{"compound": "O4RuSr", "space_group": "P-6", "method": "r²SCAN", "G-modulus [GPa]": 29, "Young's modulus of elasticity [GPa]": 66}
{"compound": "Ba3PdV4(PO4)8", "space_group": "C2/m", "method": "r2SCAN+U", "G-modulus [GPa]": 46, "Young's modulus of elasticity [GPa]": 115}
{"compound": "Cu7Se4", "space_group": "P-1", "method": "r²SCAN", "G-modulus [GPa]": 12, "Young's modulus of elasticity [GPa]": 33}
{"compound": "Ba8GdZrTi5TaO24", "space_group": "Cm", "method": "r²SCAN", "G-modulus [GPa]": 72, "Young's modulus of elasticity [GPa]": 181}
{"compound": "IrNRe4", "space_group": "P-6m2", "method": "r²SCAN", "G-modulus [GPa]": 228, "Young's modulus of elasticity [GPa]": 575}
{"compound": "GaVO4", "space_group": "P42/nmc", "method": "r²SCAN", "G-modulus [GPa]": 53, "Young's modulus of elasticity [GPa]": 144}
{"compound": "LiMnO4P", "space_group": "Cmcm", "method": "r2SCAN+U", "G-modulus [GPa]": 53, "Young's modulus of elasticity [GPa]": 138}
{"compound": "Ba5I2O9Ru2", "space_group": "R3m", "method": "r2SCAN+rVV10", "G-modulus [GPa]": 22, "Young's modulus of elasticity [GPa]": 54}